Simulation summary

Q: What does r²SCAN+rVV10 give for Cl15 Ir1 Th6 (Im-3m, No. 229)?
A: The energy of formation is -2.31 eV per atom.

Task: estimate the r2SCAN meta-GGA result for La2Ni2SbP (P-6m2).
Answer: unscreened plasma energy of free electrons 2.70 eV, least unscreened plasma energy over polarisations 1.46 eV, lowest plasmon 13.60 eV, sunlight absorbed by an opaque piece 55 %, daylight through a 10 nm film 33 % and width of hyperbolic range 0.00 eV